1. IrRh (space group Pmmm): r2SCAN meta-GGA DOS within ~0.4 eV of EF 1.110 states/eV per atom
2. B6N5Sb (space group R32): rev-vdW-DF2 harmonic average of the effective mass of holes over crystal directions 0.353 m_e
3. Pd2Ag3 (space group P4/mmm): PET-OMat-S (machine-learned potential) c11 107.6 GPa, c12 116.4 GPa, c13 107.2 GPa, c33 121.4 GPa, c44 68.62 GPa
4. ReTe2 (space group P-3m1): SevenNet-l3i5 (machine-learned potential) (remark: doubtful: it includes the strain energy of another functional's geometry) ΔEf 0.06 eV atom⁻¹